Computed values

| Compound | Symmetry | Case | Functional | Remark | B Bader charge (mean of 2 atoms, 1.9 Å from defect centre) [e] | N Bader charge (mean of 2 atoms, 2.1 Å from defect centre) [e] | Bader charge on a single N atom at 2.6 Å from the defect centre, the lower of 2 distinct values there [e] | Average Bader charge of 2 N atoms 2.6 Å from the defect center (higher-valued of 2 types at that distance) [e] | B Bader charge (mean of 2 atoms, 2.7 Å from defect centre) [e] | net atomic charge from Bader analysis for one B atom 2.9 Å from the center of the defect [e] |
|---|---|---|---|---|---|---|---|---|---|---|
| h-BN | P63/mmc | Al on B's site next to a vacancy of N, at the measured lattice, charge +1 | r2SCAN | the vacancy's electrons may be shared out unevenly | 1.46 | -2.24 | -2.29 | -2.20 | 2.23 | 2.21 |